MnRhPo (F-43m) / r2SCAN meta-GGA / largest atomic moment 4.16 μB / magnetisation 0.78 T / size of the spin polarisation at Fermi level 44 % / lead of parallel spins over the best other order 62 meV per magnetic atom
La5Pt2Bi3Sb2 (P-3m1), (01-14) surface / r2SCAN meta-GGA (remark: on (01−14), next to La and Pt) / energy of H2's fragments side by side in r2SCAN -0.66 eV
2H-silicon carbide / HSE06 hybrid DFT (remark: or more) / least vertical distance from the electrons' band to the next, near its edge, in HSE06 3 eV / least vertical distance from the electrons' band to the next, near its edge, in HSE06, up to 5 eV 5.00 eV
Bi3Pt2Br2(0001) surface (#166) / RPBE / adsorption energy of CO by RPBE -0.01 eV
RuBi2Y9Se6 (#148) / r2SCAN+rVV10 / volume 25.6 Å³/atom
Pb2Zr9C8 (#164) / r2SCAN meta-GGA / energy of formation -0.88 eV/atom
LiCaCdBF8 (#119) / r2SCAN meta-GGA / energy of formation -3.21 eV/atom
TiGeO4 (#13), start: r²SCAN / G0W0@r2SCAN / least direct gap by G0W0 from r2SCAN 4.46 eV / excess of the least direct gap over the band gap by G0W0 from r2SCAN 0.29 eV
HfTi5Cr6C9 (Cm) / r2SCAN meta-GGA / shear modulus 141 GPa / Young's modulus 338 GPa
LaHfTaO6 (Pna21) / HSE06, of the electrons alone, at long wavelengths / refractive index 2.052 / birefringence 0.055
EuBi11O29S6F (#1) / r2SCAN meta-GGA / energy of formation -1.45 eV/atom
MoTe2OF5 (#2) / r2SCAN+rVV10 / shear modulus 6 GPa / Young's modulus 15 GPa